Simulation summary

Calculations on Sb impurity in Hf (hafnium) in P6₃/mmc, hexagonal with RPBE on r2SCAN geometries (remark: the same calculation in r2SCAN missed its lab check on differences between solutes) yield a Q_vac (equilibrium, from the most stable site) of 2.92 eV.
Calculations on Be impurity in Ti (titanium) in P6₃/mmc, hexagonal with RPBE on r2SCAN geometries (remark: the same calculation in r2SCAN missed its lab check on differences between solutes) yield a Q_vac (equilibrium, from the most stable site) of 3.01 eV.